Calculated properties

1. ZnGeO3 ilmenite, substitutional Pt impurity at the Ge site, on 1 of 8 sublattice sites: revPBE0 calculated largest E_g near the Fermi energy 4.465 eV, calculated HOMO-LUMO gap 4.465 eV
2. BiAgBaTe3 (P21/m): HSE06 calculated largest E_g near the Fermi energy 1.259 eV, calculated HOMO-LUMO gap 1.259 eV
3. TiTlCs2Cl6 (Fm-3m), substitutional Ru impurity at the Ti site, on 1 of 4 sublattice sites: r2SCAN (remark: doubtful: the cells may be in different spin or electronic states, so their differences needn't come from the stated change) calculated largest E_g near the Fermi energy 1.312 eV
4. GaInSSe (Pmn21), neutral antisite Ga on the In sublattice, 32-atom supercell: r2SCAN calculated largest E_g near the Fermi energy 1.518 eV, calculated HOMO-LUMO gap 1.518 eV
5. Ag2Ga2STe3 (C2): HSE06 calculated largest E_g near the Fermi energy 1.389 eV, calculated HOMO-LUMO gap 1.389 eV
6. TiAl4O8 (C2/m): PBEsol calculated largest E_g near the Fermi energy 2.527 eV, calculated HOMO-LUMO gap 2.527 eV
7. WAg2O4 (Pnnm), substitutional Zn impurity at the Ag site (site 3 of 4), on 1 of 16 sublattice sites: HSE06 calculated largest E_g near the Fermi energy 3.051 eV, calculated HOMO-LUMO gap 0.000 eV [measured: undoped WAg2O4 (β): optical gap = 2.93 eV (powder, UV-vis diffuse reflectance)]
8. V3O7 (Pmmn), neutral Li at an interstitial site, 40-atom supercell: HSE06+D3(BJ) calculated largest E_g near the Fermi energy 0.939 eV, calculated HOMO-LUMO gap 0.486 eV, total spin magnetic moment of the cell 5 μ_B, max. atomic spin moment m_s 0.755 μ_B